transition-state theory on PBEsol with r²SCAN+rVV10's prefactor predicts that stepped Mo(110) with a single Mo adatom and a close-packed step having W at every second edge position (remark: the same calculation in r2SCAN+rVV10 missed its lab check on barriers; the added element's arrangement is assumed; the prefactor is assumed, and may be tenfold off) has a rate per path of descending the step by exchange (25 °C) of 1.0 s⁻¹, a rate per path of descending the step by exchange (100 °C) of 300 s⁻¹, a rate per path of descending the step by exchange (250 °C) of 200000 s⁻¹ and a rate per path of descending the step by exchange (400 °C) of 7.2e+06 s⁻¹.
binary-encounter-Bethe (BEB) theory on Hartree-Fock orbitals with an ωB97M-V threshold predicts that gaseous NiOCl (name: chlorooxonickel) (remark: not checked against measurements; its ionization threshold is unsure; Hartree-Fock's electronic state may differ from DFT's) has an electron-impact ionization rate coefficient (Maxwellian electrons, kT = 2 eV) of 1.2e-16 m³/s, an electron-impact ionization rate coefficient (Maxwellian electrons, kT = 3 eV) of 1.1e-15 m³/s, an electron-impact ionization rate coefficient (Maxwellian electrons, kT = 5 eV) of 8.3e-15 m³/s and an electron-impact ionization rate coefficient (Maxwellian electrons, kT = 10 eV) of 4.6e-14 m³/s.
optB88-vdW//rev-vdW-DF2 gives a (111)-oriented orthorhombic RhSi surface (Pnma) (outer planes as cut: Si/Rh/Rh/Si at depths of 0.0/0.8/1.1/1.9 Å, axes: 5.6 × 3.1 × 6.4 Å) (remark: not checked against measurements; the surface reconstructs far from this termination) a surface energy of 2.10 J/m2.
PBEsol ΔSCF on r²SCAN+rVV10 geometries predicts that a surface Ru atom (bonded to O and 9 Ru, and to Cl of the adsorbate; 1.1 Å below the adsorbate-free surface's top heavy atom) beside reacted SiMe3Cl (split into C3H9Si (on O) and Cl (on Ru)) on O(2×2)/Ru(0001) surface with hcp-site O at 1/4 ML coverage (surface coverage 0.99 nm⁻²) (remark: its lab check passed, but had no case like this; other products may be lower) has a core-level Ru 3d5/2 binding energy (from the Fermi level, calibrated to one measured line) of 280.05 eV and a core-level Ru 3d5/2 binding-energy shift (relative to the substrate's own line) of 0.06 eV.
rev-vdW-DF2//r²SCAN+rVV10 gives H2S on the (101) face of low-cristobalite SiO2 bearing 4.9 single silanol groups per nm² (undissociated, 0.61 molecules/nm²) (remark: the same calculation in r2SCAN+rVV10 missed its lab check) an adsorption energy (negative if bound) of -0.37 eV.
PBE0-D3(BJ)//ωB97X-D3(BJ) predicts that the pre-reaction complex of the gas-phase protolysis TaCl5 + N2H4 → Ta(NH2NH)Cl4 + HCl (singlet state) (remark: not checked against measurements) has an enthalpy at 298 K relative to the separated reactants of -123.2 kJ/mol.
HSE06 gives LuAg4 (I4/m) (r2SCAN structure) a product ρλ of resistivity and mean free path (constant mean free path, along a) of 16.5 ×10⁻¹⁶ Ω m², a product ρλ of resistivity and mean free path (constant mean free path, along c) of 14.1 ×10⁻¹⁶ Ω m² and a product ρλ of resistivity and mean free path (constant mean free path, from the conductivity's mean over directions) of 15.6 ×10⁻¹⁶ Ω m².
LAK on r²SCAN geometries predicts that a Ga atom (neighbours O at 1.82, 1.83, 1.89 and 1.93 Å; nearest metal Ga at 3.08 Å; 2.25 Å from the defect) at interstitial H (charge 0; as H on metal; nearest metals Ga at 1.8 Å, Ga at 2.2 Å, Ga at 2.6 Å, Ga at 2.8 Å and Ga at 3.4 Å) in amorphous Ga2O3 (remark: a learned potential made the glass; the isotropic part lacks core polarization; this form is never the stable one in HSE06) has an isotropic ⁶⁹Ga hyperfine coupling of -96.0 MHz, a principal ⁶⁹Ga hyperfine value (smallest in size) of -92.0 MHz, a principal ⁶⁹Ga hyperfine value (middle in size) of -94.0 MHz and a principal ⁶⁹Ga hyperfine value (largest in size) of -102 MHz.